Computed values

monoclinic MgPtF6 [C2/m]; r²SCAN+rVV10; electron mass within layers 2.7 m_e; electron density of states mass 5.6 m_e; effective density of conduction states at 300 K 3.3e+20 per cm³; distance to the next conduction band 0.09 eV; hole mass 4.7 m_e; hole mass within layers 3.2 m_e
monoclinic Tl2CO3 [C2/m]; r²SCAN+rVV10; electron mass within layers 0.47 m_e; electron density of states mass 0.98 m_e; effective density of conduction states at 300 K 2.4e+19 per cm³; distance to the next conduction band 0.93 eV; hole mass 1.3 m_e; hole mass within layers 1.0 m_e
CsP15 [P-1]; r²SCAN+rVV10; electron mass within layers 0.97 m_e; electron density of states mass 1.2 m_e; effective density of conduction states at 300 K 3.4e+19 per cm³; distance to the next conduction band 0.12 eV; hole mass 3.4 m_e; hole mass within layers 2.7 m_e
AuSnPSe3 [P-1]; r²SCAN+rVV10; electron mass within layers 1.1 m_e; electron density of states mass 1.5 m_e; effective density of conduction states at 300 K 4.6e+19 per cm³; distance to the next conduction band 0.27 eV; hole mass 0.71 m_e; hole mass within layers 0.63 m_e